First-principles data

cubic WO3, uniaxial [001] strain of -1.6% / DFT (LDA) (remark: doubtful) / lowest optical phonon frequency at Γ (imaginary shown as negative): -269.6 cm⁻¹
MoHfCN in P-6 / MACE-MPA-0 (machine-learned potential) / Hill-averaged shear modulus GH: 59.60 GPa / Young's modulus (Voigt–Reuss–Hill average): 165.2 GPa / elastic modulus C11: 308.6 GPa / elastic modulus C12: 243.7 GPa / elastic modulus C13: 154.6 GPa / elastic modulus C33: 444.8 GPa
Sb2SSeI2 in Pmn21 / r2SCAN+rVV10 / electron band mass: 0.33 m_0
GaInNSb in P3m1 / DFT-r2SCAN / volume per atom: 21.7 Å^3/atom
MoSnCu2Se6 in R3, cell parameters taken from Cu2SnMoS6 / revPBE / DOS within ~0.2 eV of EF: 0.400 states/eV per atom
B1 InN, uniaxial [001] strain of -1.6% / MACE-MPA-0 (machine-learned potential) / total energy per atom referenced to zero strain: 2.229 meV/atom / axial stress under uniaxial loading (tensile positive): -3.528 GPa
Zr3HfO8 in P-4m2, uniaxial [110] strain of +1% / DFT-PBEsol / unit-cell edge length a: 3.591 angstrom / lattice parameter c: 10.32 angstrom / volumetric mass density: 7.241 g/cm³ / average nearest-neighbour interatomic distance: 2.075 angstrom / shortest bond length from Zr to its first coordination sphere: 2.078 angstrom / largest Zr–ligand distance in the first coordination shell: 2.078 angstrom
SnPbSc2O6 in R3 / DFT-PBE / computed minimum direct band gap: 2.343 eV